Simulation summary

## Ti2Co2SiGe in Pm, Pm order with 58% unlike pairs
r²SCAN+rVV10 results
remark: doubtful: it includes the strain energy of another functional's geometry
total energy with respect to the Pmc21 configuration with 25% unlike-atom pairs: -0.301 meV/atom